Calculated properties

## ordered Hf$_{0.5}$Zr$_{0.5}$O$_{2}$ in Pc, nearest-neighbor $\mathrm{Al_{Zr}}$–$\mathrm{Ti_{Hf}}$ pair, polar orthorhombic phase, Hf and Zr in alternate (001) planes, charge 0, spin 1/2, about C1 symmetry, nucleus: Zr with 7 O at 2.03 to 2.46 Å, 2.46 Å from the atom with the most spin
HSE06 results
remark: a lower, rearranged state exists; the isotropic part lacks core polarization
axial hyperfine parameter b of ⁹¹Zr (defined by A∥ = a + 2b): -0.20 MHz

## monoclinic ZrO2 in P21/c, N on O's site next to Y on Zr's site, charge +1, spin 1/2, on the O site with 3 Zr at a mean 2.09 Å, about C1 symmetry, nucleus: Zr with 7 O at 2.07 to 2.32 Å, 3.19 Å from the atom with the most spin
DD-PBE0 on HSE06 geometries results
remark: the isotropic part lacks core polarization
axial hyperfine parameter b of ⁹¹Zr (defined by A∥ = a + 2b): -1.92 MHz